## Ba1 Bi2 O6(1 1 1) (No. 70), top layer O, then O, Ba and O, from the bulk band edges
r2SCAN meta-GGA results
ionization potential (IP): 6.9 eV

## DyCl3 (Cmcm), (021) surface, ending in Cl over Dy, from the bulk band edges
r²SCAN+rVV10 results
remark: 4f levels left out
ionization potential (IP): 8.0 eV

## Ga8As7P (F-43m), (110) surface, ending in Ga4As4 over Ga4As3P, from the bulk band edges
HSE06 hybrid DFT results
ionization potential (IP): 5.3 eV

## Al2 S3 Se1 Zn1(0 0 1) (No. 1), top layer a half-occupied layer of Al, then 2 S, from the bulk band edges
r2SCAN meta-GGA results
ionization potential (IP): 7.0 eV